{"compound": "Nb (niobium)", "system": "helium interstitial migration, path: the lowest for long-range travel", "method": "PBEsol", "remark": "this method makes the host too soft in shear; an unconfirmed saddle; this method missed its lab check", "energy barrier to migration with the cell volume changed hydrostatically by -1.5% [eV]": 0.102, "energy barrier to migration with the cell volume changed hydrostatically by +1.5% [eV]": 0.090, "lowest migration barrier over all orientations under -2% biaxial strain in the (110) plane [eV]": 0.096, "lowest migration barrier over all orientations under +2% biaxial strain in the (110) plane [eV]": 0.113, "E_m under [100] uniaxial stress at -1% strain (most favourable orientation) [eV]": 0.102, "E_m under [100] uniaxial stress at +1% strain (most favourable orientation) [eV]": 0.105}
{"compound": "HfSiO4", "space_group": "I41/amd", "system": "N migration by the vacancy mechanism, path: the lowest for long-range travel along one line, on O's site, paired with a vacancy of O, charge -1", "method": "r2SCAN", "remark": "a rival form or path lies close; not checked against measurements", "energy barrier to migration with the cell volume changed hydrostatically by -1.5% [eV]": 4.161, "energy barrier to migration with the cell volume changed hydrostatically by +1.5% [eV]": 3.941, "E_m at -2% biaxial (001) in-plane strain [eV]": 4.198, "E_m at +2% biaxial (001) in-plane strain [eV]": 3.836, "E_m under [100] uniaxial stress at -1% strain (most favourable orientation) [eV]": 4.094, "E_m under [100] uniaxial stress at +1% strain (most favourable orientation) [eV]": 3.997}
{"compound": "Ag", "space_group": "Fm-3m", "system": "Ga migration by the vacancy mechanism, path: the lowest for long-range travel, on Ag's site, paired with a vacancy of Ag", "method": "PBEsol", "remark": "this method missed its lab check", "energy barrier to migration with the cell volume changed hydrostatically by -1.5% [eV]": 0.621, "energy barrier to migration with the cell volume changed hydrostatically by +1.5% [eV]": 0.571, "lowest migration barrier over all orientations under -2% biaxial strain in the (111) plane [eV]": 0.593, "lowest migration barrier over all orientations under +2% biaxial strain in the (111) plane [eV]": 0.539, "E_m under [100] uniaxial stress at -1% strain (most favourable orientation) [eV]": 0.579, "E_m under [100] uniaxial stress at +1% strain (most favourable orientation) [eV]": 0.550}